* Cs2PbCl2IBr [Fmm2]: LAK (remark: doubtful: it includes the strain energy of another functional's geometry) ΔE_mix vs. I4/mmm Cs2PbCl2Br2 and I4/mmm Cs2PbCl2I2 3.065 meV per atom